[DFT-r2SCAN] tetragonal InAgGeS4 (I-4): mean electron mass = 0.26 electron masses
[DFT-PBEsol] AlGa3O4F4 (P-6m2): mean electron mass = 0.33 electron masses
[DFT-HSE06] orthorhombic Sn2GeSi5 (Cmm2): mean electron mass = 0.42 electron masses
[r²SCAN+D4] trigonal Mg4Hg2S3Se3 (P3m1): mean electron mass = 0.16 electron masses
[DFT-PBEsol] GaSbO4 (P2/c): mean electron mass = 0.20 electron masses
[DFT (LDA)] TeSO6 (R-3): mean electron mass = 0.52 electron masses
[DFT-HSE06] orthorhombic Mg2CdSTe2 (C222): mean electron mass = 0.16 electron masses
[DFT-r2SCAN] rhombohedral Pt2MgCaO6 (R3) (remark: doubtful): mean electron mass = 1.73 electron masses
[DFT-PBEsol] monoclinic ZnBe2MgSe3S (Cm): mean electron mass = 0.29 electron masses
[DFT-r2SCAN] Na2CsNbO4 (I-42m): mean electron mass = 0.63 electron masses
[WC] tetragonal SrCd4O5 (I4/m): mean electron mass = 0.17 electron masses
[DFT-r2SCAN] monoclinic AlGa3SeS5 (Cm): mean electron mass = 0.27 electron masses
[DFT-r2SCAN] tetragonal VNa2KO8 (I-42m): mean electron mass = 2.69 electron masses
[PBEsol+SOC] cubic AlAuTi (F-43m): mean electron mass = 0.55 electron masses
[DFT-PBEsol] Cd2As2O7 (C2/c): mean electron mass = 0.28 electron masses
[DFT-HSE06] monoclinic InAgSe2O8 (C2/m): mean electron mass = 0.41 electron masses
[DFT-r2SCAN] monoclinic Sc7YSr4O16 (Pm): mean electron mass = 0.87 electron masses
[HSE06+D3(BJ)] AgAlCOCl4 (P-1) (remark: doubtful): mean electron mass = 2.14 electron masses
[DFT-PBEsol] monoclinic BaAsBS4 (C2/m): mean electron mass = 0.82 electron masses
[optB86b-vdW] monoclinic Zn3BeAt8 (C2): mean electron mass = 0.46 electron masses
[rVV10] rhombohedral TlCaSCl (R3m): mean electron mass = 1.19 electron masses
[HISS+SOC] NaAg4Cl5 (I4/mmm): mean electron mass = 0.33 electron masses
[DFT-PBEsol] tetragonal CaBa2SiO5 (P-42m): mean electron mass = 0.41 electron masses
[mBEEF] triclinic Pb3ZrSr4O12 (P-1): mean electron mass = 0.61 electron masses
[DFT-PBEsol] MgY2SnN4 (I-42m): mean electron mass = 0.26 electron masses
[DFT-r2SCAN] tetragonal magnesium selenate (I-4): mean electron mass = 0.67 electron masses
[DFT-PBEsol] CsKLi2Se2 (P4mm): mean electron mass = 0.27 electron masses
[DFT-PBEsol] orthorhombic AgScBaTe3 (Cmcm) (remark: doubtful: the gap is so narrow that the bands may be inverted): mean electron mass = 0.65 electron masses
[mBEEF] hexagonal LiNa2Sb (P6_3/mmc) (remark: doubtful): mean electron mass = 0.18 electron masses
[DFT-PBEsol] tetragonal MgGe2S2Se (I4/mmm): mean electron mass = 0.14 electron masses
[MGGAC] rhombohedral IrAuSe2 (R-3m): mean electron mass = 0.36 electron masses
[PBEsol+D3(BJ)] rhombohedral Sr2BaLi3P3 (R32): mean electron mass = 0.16 electron masses